alpha-ZrSi [Pnma], (100) surface, 3.5 Å film by optB88-vdW → DOS within ~0.2 eV of E_F 0.922 states/eV per atom
rhombohedral TaYC₂(101̄0) surface [R3̄m], 3.8 Å thick film by DFT (LDA) → DOS within ~0.2 eV of E_F 0.685 states/eV per atom
Cu2Sb, (100) film, about 8 Å thick, with Au for the outermost Cu by DFT-r2SCAN → DOS within ~0.2 eV of E_F 0.306 states/eV per atom
rhombohedral Ge₂WCrTe₆ [R3] by PBE+D3(BJ) (remark: doubtful) → DOS within ~0.2 eV of E_F 0.359 states/eV per atom, spin polarization near E_F 37.65 %
hexagonal AuScGe [P6₃mc] by DFT-PBEsol → DOS within ~0.2 eV of E_F 0.295 states/eV per atom
Ag2F [P-3m1], (10-10) surface, 10.0 Å film by DFT-PBE → DOS within ~0.2 eV of E_F 0.101 states/eV per atom
hexagonal tungsten mononitride [P6̄m2] by WC → DOS within ~0.2 eV of E_F 0.510 states/eV per atom, Fermi-surface average of v_F 7.088 10⁵ m/s
trigonal WTiN(112̄0) surface [P3m1], 7.5 Å thick film by revPBE → DOS within ~0.2 eV of E_F 0.658 states/eV per atom
orthorhombic IrAgCo(1 0 0) surface [Imm2], 4.0 Å thick film by DFT-PBE → DOS within ~0.2 eV of E_F 1.573 states/eV per atom, largest single-site spin moment (m_max) 2.104 Bohr magnetons
orthorhombic Sn₈CuAu(1 0 0) surface [C222], 12.9 Å thick film by DFT-r2SCAN → DOS within ~0.2 eV of E_F 0.432 states/eV per atom
orthorhombic barium monosilicide(1 0 0) surface [Cmcm], 10.1 Å thick film by PBE+D3 → DOS within ~0.2 eV of E_F 0.719 states/eV per atom
LaAc3, (111) film, about 9 Å thick, with Ag for the outermost Ac by r2SCAN+SOC → DOS within ~0.2 eV of E_F 1.165 states/eV per atom
hexagonal ZnNiLa(101̄0) surface [P6̄2m], 12.3 Å thick film by DFT-PBEsol → DOS within ~0.2 eV of E_F 0.795 states/eV per atom
TaW [Cmmm], (100) surface, 4.8 Å film by DFT-r2SCAN (remark: doubtful) → DOS within ~0.2 eV of E_F 1.075 states/eV per atom
orthorhombic AuIn₂Sb₃(0 1 0) surface [Imm2], 14.0 Å thick film by r2SCAN+rVV10 → DOS within ~0.2 eV of E_F 0.395 states/eV per atom
CaF2-type nickel disilicide(1 1 1) surface, 18.7 Å thick film by WC → DOS within ~0.2 eV of E_F 0.311 states/eV per atom